## tetragonal intermetallic TiPt4Al3 (space group P4/mmm)
r²SCAN results
density of states within about 0.2 eV of the Fermi level: 0.439 states/eV per atom

## tetragonal rhodium cobalt germanide (Rh2CoGe) (space group I4/mmm), fixed Rh2CoPb cell
AM05 results
density of states within about 0.2 eV of the Fermi level: 1.233 states/eV per atom
mean Fermi velocity: 2.300 10⁵ m/s
spin polarisation near the Fermi level: -57.09 %
largest spin moment on one atom: 1.862 μB

## tetragonal intermetallic Pd8Cu (space group I4/mmm)
GGA-PBEsol results
density of states within about 0.2 eV of the Fermi level: 1.642 states/eV per atom
shear modulus (Hill average): 61.71 GPa
Young's modulus (Hill average): 167.9 GPa
elastic constant C11: 302.1 GPa
elastic constant C12: 122.5 GPa
elastic constant C13: 177.7 GPa

## orthorhombic hafnium zirconium gallium oxide (Hf5ZrGa2O2) (space group Amm2)
TM results
density of states within about 0.2 eV of the Fermi level: 0.500 states/eV per atom